Simulation summary

BaSn2Sb2 (R-3m)
functional: r²SCAN+rVV10
modulus of rigidity: 27 GPa
tensile modulus: 66 GPa

orthorhombic NiO6Pd3 (Pbam)
functional: r²SCAN+U
modulus of rigidity: 69 GPa
tensile modulus: 185 GPa

orthorhombic Co2Fe4Se5Te (Pmm2)
functional: DFT-r2SCAN
modulus of rigidity: 13 GPa
tensile modulus: 32 GPa

monoclinic Ca2GeS4Sr (Cm)
functional: r²SCAN+rVV10
modulus of rigidity: 29 GPa
tensile modulus: 73 GPa

Li2ZrN2 (P-3m1)
functional: DFT-r2SCAN
modulus of rigidity: 122 GPa
tensile modulus: 285 GPa

monoclinic Ba3Ca2Ge2N6 (C2/m)
functional: DFT-r2SCAN
modulus of rigidity: 34 GPa
tensile modulus: 90 GPa

tetragonal Ba2P4Si (I-42d)
functional: r²SCAN+rVV10
modulus of rigidity: 32 GPa
tensile modulus: 80 GPa

rhombohedral NZr (R-3m)
functional: DFT-r2SCAN
modulus of rigidity: 162 GPa
tensile modulus: 403 GPa
experimental value: NZr (cubic rocksalt, Fm-3m): shear modulus 157 GPa; NZr (fcc, Fm-3m): Young's modulus 510 GPa

monoclinic CuO2Y (P2/c)
functional: r²SCAN+U
modulus of rigidity: 47 GPa
tensile modulus: 125 GPa

monoclinic AgAuO4Pt (P2/m)
functional: DFT-r2SCAN
modulus of rigidity: 26 GPa
tensile modulus: 65 GPa

cubic BiMgPt (F-43m)
functional: DFT (LDA)
modulus of rigidity: 34 GPa
tensile modulus: 91 GPa

orthorhombic CuLi2S2Se2V (Pmm2)
functional: DFT-r2SCAN
modulus of rigidity: 9 GPa
tensile modulus: 23 GPa